r²SCAN+rVV10 run on Fr3TlAs (Cmcm) finished: principal EFG component Vzz at the Tl site = -35.8 ×10²¹ V/m², (Vxx − Vyy)/Vzz at the Tl site = 0.34, principal EFG component Vzz at the As site = 12.0 ×10²¹ V/m², (Vxx − Vyy)/Vzz at the As site = 0.09, As quadrupolar coupling constant CQ (absolute value) = 90.3 MHz, highest nuclear quadrupole resonance frequency of arsenic = 45.2 MHz